Simulation summary

Mn2SCl2 in #164
functional: r²SCAN+rVV10
single-layer thickness (outermost atoms, center to center): 5.76 Å
relaxation strain of the exfoliated layer: 0.0 %
center-to-center distance between adjacent layers in the bulk: 8.76 Å
distance of closest approach between atoms of different layers: 3.68 Å

SiSe2 in #36
functional: r²SCAN+rVV10
single-layer thickness (outermost atoms, center to center): 4.71 Å
center-to-center distance between adjacent layers in the bulk: 7.14 Å
distance of closest approach between atoms of different layers: 3.69 Å

C4H6FO6Tb in #12
functional: r²SCAN+rVV10
single-layer thickness (outermost atoms, center to center): 8.54 Å
center-to-center distance between adjacent layers in the bulk: 7.69 Å
distance of closest approach between atoms of different layers: 1.88 Å

Ti2IrS6 in #12
functional: r²SCAN+rVV10
single-layer thickness (outermost atoms, center to center): 3.02 Å
center-to-center distance between adjacent layers in the bulk: 5.96 Å
distance of closest approach between atoms of different layers: 3.56 Å

UH4C8O6 in #2
functional: r²SCAN+rVV10
single-layer thickness (outermost atoms, center to center): 3.35 Å
center-to-center distance between adjacent layers in the bulk: 4.34 Å
distance of closest approach between atoms of different layers: 2.31 Å

BaOs2F12 in #2
functional: r²SCAN+rVV10
single-layer thickness (outermost atoms, center to center): 7.79 Å
center-to-center distance between adjacent layers in the bulk: 8.66 Å
distance of closest approach between atoms of different layers: 2.76 Å

ordered SnTe0.5Se1.5 in #6
functional: r²SCAN+rVV10
single-layer thickness (outermost atoms, center to center): 3.38 Å
center-to-center distance between adjacent layers in the bulk: 6.37 Å
distance of closest approach between atoms of different layers: 3.76 Å

ordered AgTe0.5Se0.25S1.25 in #38
functional: r²SCAN+rVV10
single-layer thickness (outermost atoms, center to center): 5.44 Å
center-to-center distance between adjacent layers in the bulk: 8.57 Å
distance of closest approach between atoms of different layers: 3.81 Å

Sr2ZnAl in #160
functional: r²SCAN+rVV10
single-layer thickness (outermost atoms, center to center): 4.07 Å
relaxation strain of the exfoliated layer: 1.3 %
center-to-center distance between adjacent layers in the bulk: 8.06 Å
distance of closest approach between atoms of different layers: 4.56 Å

AcI2F in #160
functional: r²SCAN+rVV10
single-layer thickness (outermost atoms, center to center): 4.54 Å
relaxation strain of the exfoliated layer: 0.0 %
center-to-center distance between adjacent layers in the bulk: 7.93 Å
distance of closest approach between atoms of different layers: 4.25 Å

As2SeS2 in R-3m
functional: r²SCAN+rVV10
single-layer thickness (outermost atoms, center to center): 6.27 Å
relaxation strain of the exfoliated layer: -0.2 %
center-to-center distance between adjacent layers in the bulk: 9.15 Å
distance of closest approach between atoms of different layers: 3.59 Å

SrNiC in P4/nmm
functional: r²SCAN+rVV10
single-layer thickness (outermost atoms, center to center): 4.98 Å
relaxation strain of the exfoliated layer: -0.4 %
center-to-center distance between adjacent layers in the bulk: 8.77 Å
distance of closest approach between atoms of different layers: 4.47 Å

PdPtTe in C2/m
functional: r²SCAN+rVV10
single-layer thickness (outermost atoms, center to center): 4.77 Å
center-to-center distance between adjacent layers in the bulk: 7.88 Å
distance of closest approach between atoms of different layers: 4.02 Å

C14H20Cl2N2Na2O7S2 in C2
functional: r²SCAN+rVV10
single-layer thickness (outermost atoms, center to center): 15.21 Å
center-to-center distance between adjacent layers in the bulk: 14.13 Å
distance of closest approach between atoms of different layers: 2.08 Å

KNbOBr2Cl2 in #5
functional: r²SCAN+rVV10
single-layer thickness (outermost atoms, center to center): 3.75 Å
center-to-center distance between adjacent layers in the bulk: 6.20 Å
distance of closest approach between atoms of different layers: 3.73 Å

Zr2TaSe6 in #12
functional: r²SCAN+rVV10
single-layer thickness (outermost atoms, center to center): 3.25 Å
relaxation strain of the exfoliated layer: 0.0 %
center-to-center distance between adjacent layers in the bulk: 6.36 Å
distance of closest approach between atoms of different layers: 3.77 Å

LiPb2BiO4 in Pmmn
functional: r²SCAN+rVV10
single-layer thickness (outermost atoms, center to center): 2.33 Å
center-to-center distance between adjacent layers in the bulk: 4.85 Å
distance of closest approach between atoms of different layers: 3.04 Å

NbOCl2 in #12
functional: r²SCAN+rVV10
single-layer thickness (outermost atoms, center to center): 3.91 Å
center-to-center distance between adjacent layers in the bulk: 6.23 Å
distance of closest approach between atoms of different layers: 3.50 Å

SrGeF4 in #129
functional: r²SCAN+rVV10
single-layer thickness (outermost atoms, center to center): 7.40 Å
relaxation strain of the exfoliated layer: 0.0 %
center-to-center distance between adjacent layers in the bulk: 9.84 Å
distance of closest approach between atoms of different layers: 3.53 Å

Cu2CrS4 in #121
functional: r²SCAN+rVV10
single-layer thickness (outermost atoms, center to center): 2.56 Å
relaxation strain of the exfoliated layer: 0.0 %
center-to-center distance between adjacent layers in the bulk: 4.97 Å
distance of closest approach between atoms of different layers: 3.56 Å

BaFeSi in #63
functional: r²SCAN+rVV10
single-layer thickness (outermost atoms, center to center): 5.43 Å
center-to-center distance between adjacent layers in the bulk: 9.85 Å
distance of closest approach between atoms of different layers: 4.76 Å

ZrSe2 in P63mc
functional: r²SCAN+rVV10
single-layer thickness (outermost atoms, center to center): 3.13 Å
relaxation strain of the exfoliated layer: 0.0 %
center-to-center distance between adjacent layers in the bulk: 6.27 Å
distance of closest approach between atoms of different layers: 3.82 Å

NdSmGeI2 in #156
functional: r²SCAN+rVV10
single-layer thickness (outermost atoms, center to center): 7.31 Å
relaxation strain of the exfoliated layer: 0.0 %
center-to-center distance between adjacent layers in the bulk: 10.75 Å
distance of closest approach between atoms of different layers: 4.25 Å

ScHf3Se8 in #12
functional: r²SCAN+rVV10
single-layer thickness (outermost atoms, center to center): 3.18 Å
center-to-center distance between adjacent layers in the bulk: 6.23 Å
distance of closest approach between atoms of different layers: 3.78 Å

Sr2MgRh in #160
functional: r²SCAN+rVV10
single-layer thickness (outermost atoms, center to center): 4.01 Å
relaxation strain of the exfoliated layer: 0.6 %
center-to-center distance between adjacent layers in the bulk: 7.94 Å
distance of closest approach between atoms of different layers: 4.61 Å

LiBiOS in #29
functional: r²SCAN+rVV10
single-layer thickness (outermost atoms, center to center): 5.63 Å
center-to-center distance between adjacent layers in the bulk: 9.32 Å
distance of closest approach between atoms of different layers: 3.48 Å

C8H6CuN3 in #14
functional: r²SCAN+rVV10
single-layer thickness (outermost atoms, center to center): 9.17 Å
center-to-center distance between adjacent layers in the bulk: 6.29 Å
distance of closest approach between atoms of different layers: 2.53 Å

TaWTe4 in #31
functional: r²SCAN+rVV10
single-layer thickness (outermost atoms, center to center): 4.27 Å
center-to-center distance between adjacent layers in the bulk: 6.82 Å
distance of closest approach between atoms of different layers: 3.77 Å

TaTeS in #11
functional: r²SCAN+rVV10
single-layer thickness (outermost atoms, center to center): 3.66 Å
center-to-center distance between adjacent layers in the bulk: 6.76 Å
distance of closest approach between atoms of different layers: 3.77 Å

As2O3 in #4, layer: kind 1 of 2
functional: r²SCAN+rVV10
single-layer thickness (outermost atoms, center to center): 2.07 Å
center-to-center distance between adjacent layers in the bulk: 4.31 Å
distance of closest approach between atoms of different layers: 2.89 Å

PaZrSe4 in #12
functional: r²SCAN+rVV10
single-layer thickness (outermost atoms, center to center): 3.16 Å
relaxation strain of the exfoliated layer: 0.0 %
center-to-center distance between adjacent layers in the bulk: 6.22 Å
distance of closest approach between atoms of different layers: 3.84 Å

Cu2MnTe3 in P21/m
functional: r²SCAN+rVV10
single-layer thickness (outermost atoms, center to center): 3.64 Å
center-to-center distance between adjacent layers in the bulk: 6.66 Å
distance of closest approach between atoms of different layers: 3.83 Å